DFT results

According to binary-encounter-Bethe (BEB) theory on Hartree-Fock orbitals with an ωB97M-V threshold, gaseous In(allyl)2 (name: bis(allyl)indium) (remark: not checked against measurements) has an electron-impact total ionization cross section (TICS) at 50 eV of 18.7 Å², an electron-impact total ionization cross section (TICS) at 70 eV of 19.6 Å², an electron-impact total ionization cross section (TICS) at 100 eV of 18.9 Å², an electron-impact total ionization cross section (TICS) at 200 eV of 14.9 Å², an electron-impact total ionization cross section (TICS) at 500 eV of 8.83 Å² and an electron-impact total ionization cross section (TICS) at 1000 eV of 5.38 Å².